First-principles data

At the SCAN+rVV10 level, the Mo3InS3(0001) surface (space group P63/m) (d_slab = 6.6 Å) shows a computed band gap of 0.0 eV.
According to r2SCAN meta-GGA, NiZn2Al6 (space group P-62m) has a computed band gap of 0.0 eV.
According to SCAN+rVV10, a (10-10) film of MgScCu2 (about 11 Å thick (on the ordered crystal's own axes)) has a computed band gap of 0.0 eV.
At the DFT (PBEsol) level, the Y6CSe5(010) surface (space group C2/m) (d_slab = 5.9 Å) shows a computed band gap of 0.0 eV.
At the HSE06 hybrid DFT level, the MnPtGe(11-20) surface (space group P-6m2) (d_slab = 8.5 Å) shows a computed band gap of 0.0 eV.
At the DFT (PBEsol) level, the Cu2SiSe4(101) surface (space group I-42m) (d_slab = 14.2 Å) shows a computed band gap of 0.0 eV.
According to HSE06 hybrid DFT, Ta3B4 (space group Immm) has a computed band gap of 0.0 eV.
At the HSE06 hybrid DFT level, the YPdGa(001) surface (space group Pnma) (d_slab = 3.8 Å) shows a computed band gap of 0.0 eV.
According to HSE12s, a film, in (110) orientation, of TiPt2Al (~8 Å thick, outermost Al replaced by In) has a computed band gap of 0.0 eV.
According to rev-vdW-DF2, a nanosheet of SnBiSbTe4 (space group P2/m) (1-layer) has a computed band gap of 0.7 eV.
At the HSE06 hybrid DFT level, K2CdSnS4 (space group I-42m) shows a computed band gap of 3.3 eV. Measurements on K2CdSnS4 (monoclinic) find a band gap of 2.2 eV.
According to HSE06 hybrid DFT, a film, in (10-10) orientation, of LiLaAg2P2 (thickness ≈ 15 Å, indices referred to the ordered cell, Cu substituted for the outermost Ag) has a computed band gap of 0.6 eV.